{"formula": "Pd3As", "sg": "I-4", "xc": "r²SCAN", "volume [Å³/atom]": 15}
{"formula": "CdPbTe2", "sg": "R-3m", "xc": "HSE06", "remark": "doubtful: the gap is so narrow that the bands may be crossed or inverted", "calculated smallest direct gap [eV]": 1.351}
{"formula": "B2 CsBr", "case": "+1.2% biaxial strain in the (110) plane", "xc": "PBEsol", "density [g/cm³]": 4.543, "mean distance to the nearest neighbour [Å]": 3.672, "shortest distance from Br to its first shell of neighbours [Å]": 3.672, "longest distance from Br to its first shell of neighbours [Å]": 3.722, "strain normal to the (110) plane [%]": -0.837, "measured": "unstrained CsBr (CsCl structure, Pm-3m): density = 4.456 g/cm³"}
{"formula": "SnTi2ZrO8", "sg": "Imm2", "xc": "PBE", "mean electron effective mass [m_e]": 0.78}
{"formula": "Sn2NiCu3Ag2", "sg": "Pm", "case": "+3% biaxial strain in the (100) plane", "xc": "PBE", "density of states within about 0.2 eV of the Fermi level [states/eV per atom]": 0.368, "mean in-plane stress, positive in tension [GPa]": 2.281}
{"formula": "SnHfPb2O6", "sg": "I4mm", "xc": "LDA", "hole mass (harmonic mean over directions) [m_e]": 0.660}
{"formula": "ScAlO3", "sg": "Cm", "case": "+2% biaxial strain in the (100) plane", "xc": "PBE", "calculated smallest direct gap [eV]": 4.153}
{"formula": "Ca3SiSe", "sg": "P3m1", "xc": "GW (G0W0@PBE)", "calculated band gap [eV]": 1.6}